{"compound": "Ca3PN", "space_group": "Pnma", "method": "HSE", "formation energy [eV/atom]": -1.10}
{"compound": "half-Heusler ZrIrSb", "method": "r2SCAN+rVV10", "formation energy [eV/atom]": -1.09}
{"compound": "β-arsenic telluride", "method": "r2SCAN+rVV10", "formation energy [eV/atom]": 0.01, "lab value": "As2Te3 (C2/m): formation enthalpy -9 kcal/mol (298 K)"}
{"compound": "Na3Sb2Br9", "space_group": "C2", "method": "r²SCAN", "formation energy [eV/atom]": -1.11}